{"compound": "Al₂AsP", "space_group": "P4̄m2", "system": "Ge replacing Al (GeAl), 1 in 16", "method": "PBE+D3(BJ)", "remark": "doubtful: the moment doesn't fit the electron count, so bands are partly filled on this k-mesh", "net spin moment of the cell [μB]": 0.823, "largest spin moment on one atom [μB]": 0.116}
{"compound": "PbSi2N4", "space_group": "I-42d", "system": "Ga substituting for Pb, 1 in 4", "method": "DFT-LDA", "remark": "doubtful: the moment doesn't fit the electron count, so bands are partly filled on this k-mesh", "net spin moment of the cell [μB]": 0.857, "largest spin moment on one atom [μB]": 0.057}
{"compound": "In₆PAs₅", "space_group": "P3m1", "system": "neutral missing In atom (VIn) (site 1 of 6), 36-atom cell", "method": "DFT-LDA", "net spin moment of the cell [μB]": 0.923, "largest spin moment on one atom [μB]": 0.227}
{"compound": "Ba₃TiFe₂O₉", "space_group": "P3̄m1", "system": "neutral missing O atom (VO) (site 2 of 3), 30-atom cell", "method": "DFT (PBEsol)", "remark": "doubtful", "net spin moment of the cell [μB]": 15.99, "largest spin moment on one atom [μB]": 3.615}